Calculated properties

## GaCr (Pm-3m, cubic), +1.6% uniaxial strain along [111], other dimensions held
AM05 results
net magnetic moment μ: 0.00 Bohr magnetons per atom

## Hg2Mn2STe3 (R3m, rhombohedral)
HSE06 hybrid DFT results
remark: not the ground state
net magnetic moment μ: 1.25 Bohr magnetons per atom

## VZrHfS6 (P3m1, trigonal), +4.5% shear strain between [11-20] and [1-100]
rev-vdW-DF2 results
net magnetic moment μ: 0.11 Bohr magnetons per atom

## Co4SrBaO8 (P-3, trigonal)
LDA+U results
net magnetic moment μ: 0.00 Bohr magnetons per atom

## NpAsSe (P4/nmm, tetragonal)
DFT-LDA results
net magnetic moment μ: 1.19 Bohr magnetons per atom

## ScMn2Al5 (I4/mmm), +1.6% biaxial strain in the (001) plane, other dimensions held
r2SCAN meta-GGA results
net magnetic moment μ: 0.00 Bohr magnetons per atom

## CdCoFe14 (Cmmm, orthorhombic), +1.2% biaxial strain in the (001) plane
r2SCAN meta-GGA results
net magnetic moment μ: 2.46 Bohr magnetons per atom

## Ni2RhW (P4/mmm, tetragonal), on the lattice of TaRhNi2
DFT (PBEsol) results
net magnetic moment μ: 0.00 Bohr magnetons per atom